Relaxed structures from a DFT study of the aqueous equilibrium [MoO(OH)3(H2O)] + C6H6O2 ⇌ [MoO(C6H4O2)(OH)(H2O)2] + H2O; ligand, in any protonation state: catecholate

They can include metastable forms and fragments. Learned potentials proposed many of the starting structures.

A dissolved species (6 C, 9 H, 1 Mo and 6 O atoms, doublet), relaxed in B3LYP-D4 in a continuum of water:
22
pbc="F F F"
Mo 0.14 1.135 1.549
O -0.696 -0.576 0.9
C -0.871 -0.645 -0.44
C -1.448 -1.72 -1.118
C -1.57 -1.655 -2.515
C -1.116 -0.535 -3.222
C -0.528 0.545 -2.544
C -0.41 0.481 -1.157
O 0.152 1.454 -0.39
H -1.798 -2.59 -0.557
H -2.024 -2.491 -3.053
H -1.216 -0.498 -4.309
H -0.165 1.425 -3.08
O 0.601 0.342 3.536
O 1.659 2.334 1.776
O 1.994 -0.334 1.115
O -1.203 1.999 2.109
H 1.497 0.52 3.873
H 0.438 -0.607 3.678
H 1.941 2.845 1
H 1.813 -1.278 1.243
H 2.811 -0.151 1.605

A dissolved species (6 C, 7 H, 1 Mo and 5 O atoms, doublet), relaxed in B3LYP-D4 in a continuum of water:
19
pbc="F F F"
Mo -0.117 2.159 0.264
O 0.863 0.545 0.851
C 0.618 -0.586 0.132
C 1.256 -1.809 0.32
C 0.891 -2.889 -0.5
C -0.094 -2.74 -1.482
C -0.74 -1.507 -1.668
C -0.375 -0.436 -0.857
O -0.926 0.807 -0.913
H 2.023 -1.912 1.092
H 1.385 -3.854 -0.366
H -0.368 -3.589 -2.113
H -1.514 -1.376 -2.429
O -1.88 2.87 0.612
O 0.8 3.146 -0.755
O 0.303 2.907 2.213
H -2.599 2.554 0.039
H -0.406 3.307 2.748
H 0.883 2.403 2.812

A dissolved species (6 C, 9 H, 1 Mo and 6 O atoms, doublet), relaxed in B3LYP-D4 in a continuum of water:
22
pbc="F F F"
Mo -1.755 0.656 1.462
O -0.12 1.387 0.557
C 0.665 0.766 -0.335
C 1.724 1.399 -0.996
C 2.5 0.68 -1.914
C 2.229 -0.667 -2.177
C 1.173 -1.315 -1.517
C 0.409 -0.594 -0.609
O -0.644 -1.094 0.115
H 1.927 2.452 -0.786
H 3.324 1.181 -2.428
H 2.836 -1.222 -2.895
H 0.943 -2.367 -1.704
O -2.803 0.924 -0.15
O -2.898 -0.861 1.876
O -2.22 1.93 2.466
O -0.382 -0.279 2.892
H 0.565 -0.254 2.672
H -0.898 -1.999 -0.125
H -3.617 -1.03 1.244
H -2.377 1.501 -0.805
H -0.58 -1.194 3.157

A dissolved species (6 C, 11 H, 1 Mo and 7 O atoms, doublet), relaxed in B3LYP-D4 in a continuum of water:
25
pbc="F F F"
Mo 0.71 -0.038 2.017
O -0.797 -0.023 0.708
C -1.012 0.526 -0.504
C -1.905 1.598 -0.656
C -2.15 2.153 -1.916
C -1.5 1.642 -3.044
C -0.61 0.572 -2.908
C -0.367 0.012 -1.653
O 0.551 -1.006 -1.547
H -2.402 1.986 0.237
H -2.85 2.987 -2.012
H -1.685 2.072 -4.031
H -0.091 0.156 -3.775
O -0.521 -0.923 3.219
O 2.257 -0.882 2.864
O 0.715 -2.316 0.868
O 0.739 1.565 2.542
O 2.142 0.21 0.381
H 1.874 -0.186 -0.479
H -0.014 -2.873 1.186
H 1.52 -2.844 0.99
H 0.412 -1.542 -0.731
H -0.159 -1.244 4.061
H 2.1 -1.487 3.607
H 3.039 -0.115 0.575

A dissolved species with 12 outer waters (6 C, 33 H, 1 Mo and 18 O atoms, doublet), relaxed in B3LYP-D4 in a continuum of water:
58
pbc="F F F"
Mo -0.659 0.825 -0.398
O -0.991 -1.066 -1.021
C -0.959 -1.245 -2.364
C -1.147 -2.467 -3.007
C -1.085 -2.511 -4.41
C -0.834 -1.35 -5.15
C -0.639 -0.119 -4.503
C -0.704 -0.076 -3.112
O -0.515 1.046 -2.37
H -1.34 -3.366 -2.417
H -1.234 -3.464 -4.923
H -0.786 -1.398 -6.24
H -0.435 0.795 -5.065
O -0.2 0.152 1.538
O 0.474 2.407 -0.168
O 1.575 -0.113 -0.65
O -2.222 1.362 -0.04
H 0.477 0.593 2.143
H -0.205 -0.845 1.729
H 0.629 2.924 -0.995
H 1.647 -1.046 -0.299
H 2.202 0.413 -0.129
O 2.688 2.734 1.288
H 1.897 2.609 0.694
H 3.414 2.259 0.856
O 3.34 2.614 -3.412
H 3.196 1.638 -3.317
H 3.985 2.839 -2.725
O -1.277 -1.827 4.631
H -0.606 -1.607 5.294
H -1.635 -0.956 4.326
O 0.772 3.45 -2.757
H 0.275 2.614 -2.89
H 1.701 3.216 -2.994
O -2.225 0.502 3.475
H -1.631 0.43 2.7
H -1.859 1.279 3.96
O -0.711 2.567 4.528
H -0.544 2.576 5.482
H 0.11 2.2 4.127
O -0.377 -2.383 2.103
H -1.241 -2.55 1.638
H -0.605 -2.311 3.063
O 1.669 -2.621 0.27
H 1.022 -2.642 1.011
H 2.516 -2.888 0.658
O -2.653 -2.5 0.636
H -2.164 -1.976 -0.039
H -3.245 -1.857 1.091
O 1.429 1.355 3.189
H 2.025 1.873 2.579
H 2.005 0.761 3.694
O 2.741 -0.045 -3.166
H 2.298 -0.116 -2.288
H 3.508 -0.634 -3.108
O -4.28 -0.693 2.023
H -4.902 -1.159 2.602
H -3.683 -0.204 2.631

A dissolved species with 12 outer waters (6 C, 33 H, 1 Mo and 18 O atoms, doublet), relaxed in B3LYP-D4 in a continuum of water:
58
pbc="F F F"
Mo -0.551 0.565 -0.132
O -1.491 -1.148 -0.644
C -1.92 -1.212 -1.926
C -2.587 -2.3 -2.488
C -2.969 -2.236 -3.838
C -2.68 -1.105 -4.61
C -2.003 -0.011 -4.047
C -1.629 -0.072 -2.706
O -0.96 0.914 -2.049
H -2.803 -3.178 -1.877
H -3.496 -3.082 -4.287
H -2.98 -1.068 -5.66
H -1.769 0.878 -4.636
O 0.345 -0.249 1.643
O 0.812 1.959 -0.209
O 1.213 -0.757 -0.953
O -1.792 1.348 0.719
H 0.31 0.31 2.479
H 0.143 -1.209 1.861
H 1.779 1.786 -0.255
H 0.991 -1.728 -0.941
H 2.004 -0.695 -0.373
O 1.052 3.413 2.107
H 0.841 2.932 1.27
H 2.013 3.6 2.004
O 3.113 -0.548 1.096
H 3.495 -1.39 1.384
H 2.254 -0.463 1.558
O -2.72 -2.577 1.362
H -2.412 -2.011 0.617
H -3.089 -1.963 2.042
O 0.678 2.472 -3.6
H 0.035 1.984 -3.031
H 0.809 3.322 -3.154
O 2.707 0.687 -2.918
H 2.062 1.369 -3.221
H 2.153 0.063 -2.407
O -0.145 -2.818 1.96
H -1.139 -2.852 1.858
H 0.072 -3.285 2.781
O 3.715 3.79 1.339
H 4.435 3.562 1.947
H 3.732 3.087 0.652
O -2.456 1.444 3.448
H -2.371 1.53 2.477
H -1.519 1.41 3.739
O 0.326 1.391 3.694
H 0.673 2.196 3.21
H 0.947 1.21 4.415
O 0.697 -3.38 -0.629
H 0.457 -3.316 0.325
H 1.503 -3.918 -0.653
O -3.723 -0.985 3.384
H -3.236 -0.128 3.48
H -3.602 -1.442 4.23
O 3.608 1.673 -0.48
H 3.429 1.379 -1.406
H 3.641 0.852 0.053

A dissolved species with 12 outer waters (6 C, 31 H, 1 Mo and 17 O atoms, doublet), relaxed in B3LYP-D4 in a continuum of water:
55
pbc="F F F"
Mo 1.258 0.544 -0.94
O 2.874 -0.647 -0.692
C 2.804 -1.839 -1.335
C 3.778 -2.835 -1.28
C 3.57 -4.027 -1.993
C 2.403 -4.217 -2.741
C 1.419 -3.217 -2.795
C 1.627 -2.031 -2.092
O 0.747 -1 -2.056
H 4.684 -2.678 -0.691
H 4.329 -4.812 -1.957
H 2.251 -5.15 -3.289
H 0.501 -3.35 -3.371
O -0.651 0.964 -0.728
O 1.827 1.706 -2.026
O 1.708 1.647 0.818
H -1.294 0.395 -1.227
H 1.013 2.26 1.21
H 2.092 1.104 1.568
O -2.42 -0.739 -1.898
H -3.309 -0.551 -1.562
H -2.095 -1.501 -1.351
O -1.381 0.63 1.834
H -1.049 1.427 2.285
H -1.215 0.831 0.874
O 2.749 -0.032 2.589
H 3.656 -0.118 2.201
H 2.867 0.194 3.524
O 0.629 -0.997 0.899
H 1.394 -1.07 1.502
H -0.055 -0.533 1.434
O -1.731 3.399 -0.311
H -1.316 2.537 -0.573
H -2.674 3.162 -0.136
O -4.031 0.248 1.668
H -3.067 0.426 1.843
H -4.48 0.407 2.513
O -0.134 3.223 1.873
H 0.182 4.065 2.232
H -0.761 3.447 1.136
O -1.397 5.205 -2.36
H -1.539 4.573 -1.614
H -1.689 6.061 -2.014
O -4.331 2.541 0.094
H -4.297 1.734 0.66
H -4.91 3.156 0.569
O -1.418 -2.696 -0.263
H -0.653 -2.241 0.141
H -2.134 -2.661 0.415
O 4.942 -0.269 1.02
H 4.264 -0.375 0.307
H 5.369 0.583 0.841
O -3.608 -2.505 1.411
H -3.815 -1.547 1.518
H -3.484 -2.835 2.314

A dissolved species with 12 outer waters (6 C, 31 H, 1 Mo and 17 O atoms, doublet), relaxed in B3LYP-D4 in a continuum of water:
55
pbc="F F F"
Mo -0.164 -0.521 -1.506
O 0.819 -2.095 -0.778
C 0.217 -3.304 -0.967
C 0.759 -4.53 -0.593
C 0.02 -5.696 -0.851
C -1.235 -5.624 -1.467
C -1.782 -4.384 -1.838
C -1.047 -3.228 -1.583
O -1.459 -1.967 -1.873
H 1.739 -4.571 -0.112
H 0.432 -6.667 -0.566
H -1.799 -6.539 -1.662
H -2.761 -4.313 -2.316
O -1.698 0.507 -0.914
O 0.409 -0.006 -3.013
O 0.96 0.612 -0.165
H -1.472 1.349 -0.456
H 0.483 1.466 0.139
H 1.403 0.2 0.646
O 0.086 4.632 -1.215
H 0.843 5.186 -0.971
H 0.422 4.039 -1.937
O 0.991 2.957 -3.182
H 0.742 2.02 -3.089
H 1.975 2.966 -3.095
O 2.157 -0.425 1.915
H 2.751 0.215 2.338
H 2.742 -1.039 1.396
O -0.507 2.597 0.446
H -0.296 3.445 -0.021
H -0.637 2.752 1.414
O 3.514 0.479 -1.596
H 2.67 0.662 -1.136
H 3.245 -0.023 -2.382
O 3.747 2.941 -2.865
H 4.042 3.619 -2.238
H 3.786 2.093 -2.362
O -3.613 2.754 3.479
H -3.987 3.457 2.926
H -3.998 1.911 3.121
O -0.452 -0.196 3.08
H -0.556 0.782 3.132
H 0.435 -0.342 2.697
O -2.504 -0.911 1.399
H -2.305 -0.443 0.559
H -1.738 -0.691 1.984
O -0.948 2.558 3.112
H -1.923 2.672 3.282
H -0.496 3.129 3.752
O -4.58 0.375 2.578
H -5.279 0.467 1.913
H -3.841 -0.105 2.114
O 3.429 -1.935 0.072
H 2.525 -2.105 -0.28
H 3.735 -1.182 -0.471
